* orthorhombic Ti4CN (space group Cmmm, #65), molybdenum substitutional on titanium (MoTi) (next to 2 C and 1 N), 1 out of 16: GGA-PBEsol substitution energy 0.56 eV
* altaite (PbTe), (110) surface, film 18.2 angstroms in thickness: GGA-PBE electron affinity 3.73 eV; vs expt.: PbTe (cubic, Fm-3m): electron affinity = 4.6 eV (298 K)
* Mn-Pt compound MnPt3, (111)-oriented film, ≈9 Å thick, Mn → Mo substitution at the outermost Mn sites: GGA-PBEsol mean distance to the nearest neighbour 2.658 Å, height between the outermost atoms 6.825 Å, distance from a replaced site to the nearest atom of the rest of the film 2.624 Å
* Sn2Se3S, sheet: GGA-PBE (remark: doubtful: it includes the strain energy of another functional's geometry) energy of mixing from SnS2 and SnSe2 as such sheets 4.914 meV/atom
* GaAlN2 (space group Pmn21), (100) surface, 6.3 Å film: GGA-PBE ionization energy 5.83 eV
* gallium aluminum arsenide GaAlAs2, (11-20)-oriented film, t_film ≈ 10 Å, surface ∥ parent {110}_cubic: r²SCAN+D3(BJ) electron affinity 4.29 eV
* Pt4S3Se3Te2 (space group Pm): GGA-PBE (remark: doubtful: it includes the strain energy of another functional's geometry) formation energy -0.34 eV per atom
* Sc2Al3InN6 (space group Cm): mBJ calculated band gap 2.52 eV